Simulation summary

amorphous InGaZnO4 generated with a cooling rate of 270 K/ps, Ga atom (bonded to 5 O; 3.35 Å from the defect) at interstitial H (charge +1; as a hydroxyl; nearest metals Ga at 2.4 Å, Zn at 2.5 Å, Ga at 3.2 Å, Ga at 3.3 Å and In at 3.4 Å) | LAK on r²SCAN geometries (remark: such values missed their lab check; a learned potential made the glass; the sign means little, as η is near 1) | ⁷¹Ga NMR quadrupolar coupling parameter C_Q -19.8 MHz
bare InP(110), band of the In-Cl stretch of Cl bonded to In (one mode per cell) at the reacting site after the step HfCl4 → HfCl3* + Cl*, 1.5 nm² cell | r²SCAN+rVV10 (remark: noisy force constants; the product may have lower forms) | longitudinal interatomic force constant (Cartesian IFC) of the bond 9.3 eV/Å²